crystal, symmetry, system, functional, remark, formation energy [eV]
GaP (gallium phosphide), No. 166, "neutral Ga-site vacancy (VGa), 28-atom host supercell, Ga-rich regime", PBEsol, -, 2.9
Mg3La3TlGa2, No. 143, "neutral Ga-site vacancy (VGa) (next to 3 La and 6 Mg), vs. pure elements, 27 atoms/cell", LDA, doubtful: it includes the strain energy of another functional's geometry, 2.1
Hf3Ge2, No. 127, "neutral Hf-site vacancy (VHf) (6-fold site), 30-atom host supercell, Hf-rich regime", PBEsol, -, 3.4
Ru5CuAl6, No. 65, "neutral Ru-site vacancy (VRu) (site 1 of 3), vs. pure elements, 24 atoms/cell", WC, doubtful: it includes the strain energy of another functional's geometry, 1.8
TiSSe, -, "neutral S antisite on the Se site (SSe) in a sheet, vs. pure elements, 36 atoms/cell", revPBE, doubtful: it includes the strain energy of another functional's geometry, -0.2
Cd3HgS4, No. 156, "neutral Hg antisite on the Cd site (HgCd) (site 3 of 3), vs. pure elements, 32 atoms/cell", PBE+D3, doubtful: it includes the strain energy of another functional's geometry, 0.6
cubic Laves phase LuAl2, -, "neutral interstitial H atom (H_{i}), 24-atom host supercell, Al-rich regime", r2SCAN, -, 0.1
CrO3, Ama2, "neutral O vacancy (site 3 of 3), 32-atom cell, O-rich", r2SCAN, doubtful: it includes the strain energy of another functional's geometry, 2.1
NaYS2, R-3m, "neutral Cu interstitial, 28-atom cell, from the pure elements", LDA, doubtful: it includes the strain energy of another functional's geometry, 1.8
WMoSe2Te2, P3m1, "neutral W-on-Se antisite (next to 3 W), 24-atom cell, from the pure elements", PBE, doubtful: it includes the strain energy of another functional's geometry, 5.1
In2Ga2Se3Te, No. 156, "neutral Ga-site vacancy (VGa) (site 2 of 2), (0001) biaxial strain ε = -3% (indexed on the ordered crystal's axes), 32 atoms per cell, elemental reference states", PET-OMat-S+D3(BJ) (machine-learned potential), -, 1.9
NbWMo2S8, No. 156, "neutral S-site vacancy (VS) (site 4 of 8), vs. pure elements, 36 atoms/cell", PBE+D3(BJ), -, 2.8
TiMo2SiC4, No. 156, "neutral Mo-site vacancy (VMo) (site 3 of 4), vs. pure elements, 48 atoms/cell", PET-MAD-S 1.6 (machine-learned potential), -, 3.1
InGaN2, No. 156, "neutral Ga antisite on the In site (GaIn) (site 3 of 3), vs. pure elements, 36 atoms/cell", PBEsol, -, -1.4
Sb3As, No. 166, "neutral Sb-site vacancy (VSb), +1.5% biaxial (0001) strain, 32-atom supercell, As-rich conditions", PET-MAD-S 1.6 (machine-learned potential), -, 1.4
Y2Sc3AlN6, No. 156, "neutral Y-site vacancy (VY) (site 2 of 2), vs. pure elements, 36 atoms/cell", RPBE, doubtful: it includes the strain energy of another functional's geometry, 7.5
Fe4CoNi3, Cmmm, "neutral Ni vacancy (next to 2 Co, 8 Fe and 2 Ni), 32-atom cell, from the pure elements", r2SCAN, doubtful: it includes the strain energy of another functional's geometry, 2.0
TiSi5C6, No. 156, "neutral Si antisite on the C site (SiC) (site 3 of 6), vs. pure elements, 48 atoms/cell", PET-OMat-S (machine-learned potential), -, 1.0
SnSi5C6, No. 8, "neutral C-site vacancy (VC) (site 1 of 6), vs. pure elements, 36 atoms/cell", revPBE, doubtful: it includes the strain energy of another functional's geometry, 1.2
PtSeTe, P3m1, "neutral Pt interstitial, 27-atom cell, from the pure elements", PBEsol, doubtful, 1.6
Ta2Nb2CN3, P3m1, "neutral N vacancy (site 1 of 3), 32-atom cell, from the pure elements", PBE, -, 2.9
Y4Bi3Sb, Pm-3m, "neutral Sb vacancy, 32-atom cell, from the pure elements", r2SCAN, -, 3.7
SnSiO4, No. 7, "neutral O-site vacancy (VO) (site 2 of 4), vs. pure elements, 24 atoms/cell", SevenNet-0 (machine-learned potential), -, 5.2
MoSSe, No. 156, "neutral S-site vacancy (VS) (site 4 of 4), vs. pure elements, 36 atoms/cell", MACE-MPA-0+D3(BJ) (machine-learned potential), -, 3.2